Computed values

HISS run on Si, C_Si-Cr_i pair, total magnetic moment 5 μB for q = +1 and 4 μB for q = 0, metastable configuration at q = 0 (remark: the pair isn't bound at some charges; a lower electronic state isn't ruled out) finished: mass-weighted displacement ΔQ between the charge states (+1/0) = 0.80 amu^½ Å, largest displacement of an atom between the charge states (+1/0) = 0.07 Å
HSE06 run on GaN, Ta_i, total magnetic moment 1 μB for q = +4 and 0 μB for q = +3, metastable configuration at q = +3 (remark: the same atoms are lower as another defect) finished: mass-weighted displacement ΔQ between the charge states (+4/+3) = 7.42 amu^½ Å, largest displacement of an atom between the charge states (+4/+3) = 0.41 Å
DD-r2SCAN run on 4H-SiC (space group P6_3mc), Mg_Si-C_i pair, at the k site of the Si sublattice, magnetization 0 μB (charge state +2) and 1 μB (charge state +1), metastable geometry in charge state +1 (remark: the same atoms are lower as another defect) finished: mass-weighted displacement ΔQ between the charge states (+2/+1) = 1.34 amu^½ Å, largest displacement of an atom between the charge states (+2/+1) = 0.16 Å
HISS run on alpha-quartz SiO2 (space group P3_221), F_O-V_O pair, total magnetic moment 1 μB for q = +2 and 0 μB for q = +1, metastable configuration at q = +2 (remark: one charge is never the lowest (negative U); the pair isn't bound at some charges) finished: mass-weighted displacement ΔQ between the charge states (+2/+1) = 4.53 amu^½ Å, largest displacement of an atom between the charge states (+2/+1) = 0.50 Å
HSE06 run on rutile (TiO2), Cu_Ti, total magnetic moment 4 μB for q = +1 and 3 μB for q = 0 (remark: the same atoms are lower as another defect; depends on the cell's size) finished: mass-weighted displacement ΔQ between the charge states (+1/0) = 3.44 amu^½ Å, largest displacement of an atom between the charge states (+1/0) = 0.24 Å
HSE06 run on monoclinic Ga2O3, Ca_Ga-H_i pair, Ga site with 6 O ligands, mean bond length 2.00 Å, net spin moment 1 μB when the charge is +1 and 0 μB when it is 0 finished: mass-weighted displacement ΔQ between the charge states (+1/0) = 2.77 amu^½ Å, largest displacement of an atom between the charge states (+1/0) = 0.22 Å
HISS run on MgO, Ni_Mg, total magnetic moment 2 μB for q = 0 and 1 μB for q = -1 finished: mass-weighted displacement ΔQ between the charge states (0/-1) = 1.40 amu^½ Å, largest displacement of an atom between the charge states (0/-1) = 0.15 Å
HSE06 run on HfZrO4 (space group Pc), O_i, total magnetic moment 0 μB for q = 0 and 1 μB for q = -1 (remark: one charge is never the lowest (negative U)) finished: mass-weighted displacement ΔQ between the charge states (0/-1) = 3.65 amu^½ Å, largest displacement of an atom between the charge states (0/-1) = 0.42 Å
HISS run on monoclinic HfO2 (space group P2_1/c), Ni_i, total magnetic moment 1 μB for q = +3 and 0 μB for q = +2 finished: mass-weighted displacement ΔQ between the charge states (+3/+2) = 2.21 amu^½ Å, largest displacement of an atom between the charge states (+3/+2) = 0.15 Å
HSE06 run on GaAs, Ir_Ga, total magnetic moment 1 μB for q = +1 and 2 μB for q = 0 (remark: the spin is unsure) finished: mass-weighted displacement ΔQ between the charge states (+1/0) = 2.56 amu^½ Å, largest displacement of an atom between the charge states (+1/0) = 0.11 Å